Calculated properties

tetragonal CdIn16Ge7Te32 (space group I-4), (101) surface plane by r²SCAN => surface energy 0.2 J/m2
trigonal NaSr17Cu18P18 (space group P-3m1), (21-31) surface plane by r²SCAN => surface energy 1.0 J/m2
orthorhombic Sc5AsS4 (space group Immm), (105) surface plane by r²SCAN => surface energy 0.6 J/m2
orthorhombic ZrAu3 (space group Pmmn), (011) surface plane by GGA-PBEsol => surface energy 1.4 J/m2
LiSn3Te4 (space group Cmmm), (010) surface by r2SCAN+rVV10 => surface energy 0.3 J/m2
B2 YRh (space group Pm-3m), (221) surface plane by r²SCAN => surface energy 1.5 J/m2
trigonal Fe4Ti2O9 (space group P-3), (0001) surface plane by r²SCAN => surface energy 0.8 J/m2
orthorhombic HfPtSi (space group Pnma), (210) surface plane by LDA => surface energy 2.1 J/m2
L21 ScAu2Al, (110) surface plane by r2SCAN+rVV10 => surface energy 1.4 J/m2
cubic K (space group Im-3m), (321) surface plane by r²SCAN => surface energy 0.1 J/m2; vs lab value: K (bcc, Im-3m): mean surface energy 0.149 J/m²
hexagonal BaZn(CO3)F2 (space group P63/m), (0001) surface plane by r²SCAN => surface energy 0.5 J/m2
orthorhombic CsTeF5 (space group Pnma), (001) surface plane by r2SCAN+rVV10 => surface energy 0.2 J/m2
Bi2TeS5 (space group P21/m), (10-1) surface by r2SCAN+rVV10 => surface energy 0.3 J/m2
FeWN2 (space group P63/mmc), (0001) surface by r²SCAN => surface energy 2.2 J/m2
tetragonal PrGa2Al2 (space group I4/mmm), (110) surface plane by r²SCAN => surface energy 0.8 J/m2
tetragonal Cd2TeSe (space group P-4m2), (110) surface plane by r2SCAN+rVV10 => surface energy 0.5 J/m2